First-principles data

triclinic Co4MgSe3Te2 [P1, #1] was studied in AM05, where its net magnetic moment equals 0.18 μB per atom.

Within r²SCAN, tetragonal Ti-Ta-Mn compound TiTa2Mn3 [P4/mmm, #123] is found to have a net magnetic moment of 0.09 μB per atom.

cubic Hf-Fe-Pd compound HfFe4Pd [F-43m, #216] (+2.25% [110]/[001] shear strain) was studied in GGA-PBEsol, where its net magnetic moment equals 1.31 μB per atom.

2H-vanadium ditelluride [P6_3/mmc, #194] was studied in DFT-LDA, where its net magnetic moment equals 0.21 μB per atom.

orthorhombic ZrTaCoSi2 (zirconium tantalum cobalt silicide) [F222, #22] was studied in HSE, where its net magnetic moment equals 0.45 μB per atom.

Within PBEsol+SOC, inverse Heusler CoFe2Ga is found to have a net magnetic moment of 1.31 μB per atom. In experiments on CoFe2Ga (L2_1, Fm-3m), the saturation moment per atom is 1.27 μB.

Within r²SCAN+rVV10, TaCo5 [Cmmm] is found to have a net magnetic moment of 1.07 μB per atom.

Cu2MnSiSe4 [I-42m] (+1.6% biaxial strain in the (001) plane) was studied in HSE, where its net magnetic moment equals 0.62 μB per atom.

trigonal Co-Ir-Ni compound Co5IrNi3 [P31m, #157] was studied in PBEsol+SOC, where its net magnetic moment equals 1.14 μB per atom.

FeCoSn4 [I422] was studied in r²SCAN, where its net magnetic moment equals 0.54 μB per atom.

tetragonal Ta-Fe compound Ta5Fe [P4/mmm, #123] was studied in HSEsol, where its net magnetic moment equals 0.05 μB per atom.

Within AM05, rhombohedral VGaO3 (vanadium gallium oxide) [R-3, #148] (in the unit cell of VAlO3) is found to have a net magnetic moment of 0.40 μB per atom.